DFT results

## β-Si3N4(0001) with 6.0 NH2 and 6.0 NH per nm², etch step (*N)2(*NH)Ge(NH2) + HCl(g) → (*N)2(*NH)GeCl + NH3(g) (HCl replacing NH2; Ge in place of the reacting Si atom), 1.50 nm² cell
HSE06-D3(BJ)//r2SCAN+rVV10 with a ωB97M-V cluster correction results
remark: r2SCAN+rVV10 missed its lab check on barriers; a higher saddle may lie on the way; the saddle covers only a later part of the step
transition state energy E$_{TS}$ referenced to the free reactants: 0.34 eV

## amorphous HfAl2O5, reaction Al-O + H2 → Al-H + H-O of one molecule with one Al-O bond, at one 1.8 Å bond picked for a low transition state, with the attacked Al bonded to 4 O, and the leaving O to 3 Al at angles of 120° and 131° to the bond
rev-vdW-DF2 on r2SCAN+rVV10 geometries results
remark: barely checked against measurements; a learned potential made the glass; other bonds change too; probably about 0.2 eV too low, to judge by coupled cluster on molecules; the search is unsure in glasses with a metal; includes a lasting rearrangement of the glass
E(TS) − E(free molecule) − E(empty glass): 0.97 eV

## hydrogenated amorphous silicon, with 10% H (modelled as H12Si108), reaction Si-Si + HCl → Si-Cl + H-Si of one molecule with one Si-Si bond, mean over 2 typical bonds
PBE0-D3(BJ) on r2SCAN+rVV10 geometries results
remark: barely checked against measurements; a learned potential made the glass; some cells of the glass have a lower form; probably about 0.2 eV too low, to judge by coupled cluster on molecules; many such bonds gave no path; the molecule may have easier ways to react; at some sites the attacked bond doesn't fully break
E(TS) − E(free molecule) − E(empty glass): 0.70 eV

## bare Ge(100), with buckled dimers (p(2×2)), reaction Ti(NMe2)4 → Ti(NMe2)3* + NMe2* (dissociative adsorption), 1.28 nm² cell
HSE06-D3(BJ)//r2SCAN+rVV10 results
remark: r2SCAN+rVV10 missed its lab check on barriers; a higher saddle may lie on the way; the saddle covers only a later part of the step
relative energy of the transition state (zero = separated reactants): -1.58 eV